Simulation summary

PBEsol on HSE06 geometries predicts that Ga at the Mg position (Ga_Mg) in B1 MgO (charge 0, spin 1/2, about Oh symmetry, nucleus: Mg with 6 O at 2.10 Å, 5.95 Å from the atom with the most spin, mean of 12 alike) (remark: this charge is never the stable one) has a ²⁵Mg NQCC of -0.13 MHz and a spin-up minus spin-down electron count in the atom's Voronoi cell of 0.002 electrons.
DD-PBE0 on HSE06 geometries predicts that a Mg–Mg defect pair (Mg_Ga–Mg_Ga) in β-Ga2O3 (charge 0, spin 1, on the Ga site with 4 O at a mean 1.84 Å and the Ga site with 6 O at a mean 2.00 Å, about C1 symmetry, nucleus: Mg with 4 O at 1.87 to 1.99 Å, part of the defect, 1.97 Å from the atom with the most spin) has a ²⁵Mg NQCC of -17.0 MHz and a spin-up minus spin-down electron count in the atom's Voronoi cell of -0.007 electrons.
DD-PBE0 on HSE06 geometries predicts that a Mg–Ti defect pair (Mg_Si–Ti_Si) in 4H-SiC (4H polytype, charge 0, spin 1, on the quasi-cubic site of Si and the quasi-cubic site of Si, about C1 symmetry, nucleus: Mg with 4 C at 2.04 to 2.14 Å, part of the defect, 2.14 Å from the atom with the most spin) (remark: the ground state is unsure) has a ²⁵Mg NQCC of -13.1 MHz and a spin-up minus spin-down electron count in the atom's Voronoi cell of 0.097 electrons.